Within PBEsol+D3(BJ), SrCaNI (space group No. 186) is found to have a calculated maximum gap around the Fermi energy of 2.082 eV and a calculated ε(lowest unoccupied) − ε(highest occupied) of 2.082 eV.